With PBE, we obtain for AlB2Ga3P6 in Cm, #8 a mean separation ⟨d⟩ between boron and its 4 closest neighbors of 2.077 angstrom and a mean separation ⟨d⟩ between aluminum and its 4 closest neighbors of 2.411 angstrom.

With PBE, we obtain for In4AlB3Sb4As4 in Imm2 a mean separation ⟨d⟩ between boron and its 4 closest neighbors of 2.314 angstrom.

Calculations on Al3BN4 in Cm, #8 with PBEsol yield a mean separation ⟨d⟩ between boron and its 4 closest neighbors of 1.690 angstrom and a mean separation ⟨d⟩ between aluminum and its 4 closest neighbors of 1.870 angstrom.

With PBE, we obtain for BCs2GaSe6 in P2_1, #4 a mean separation ⟨d⟩ between boron and its 4 closest neighbors of 2.075 angstrom and a mean separation ⟨d⟩ between gallium and its 4 closest neighbors of 2.449 angstrom.

Calculations on Al3BIn2N6 in P1, #1 with PBEsol yield a mean separation ⟨d⟩ between boron and its 4 closest neighbors of 1.622 angstrom.

With PBEsol, we obtain for AlAs6B3In2 in Cm, #8 a mean separation ⟨d⟩ between boron and its 4 closest neighbors of 2.159 angstrom.